DFT results

Compound, Space group, System, Functional, Total energy per atom referenced to zero strain [meV/atom], Average in-plane stress (tensile positive) [GPa]
HfVSe4, #7, +1.5% biaxial strain in the (001) plane, SevenNet-l3i5 (machine-learned potential), 2.789, 1.319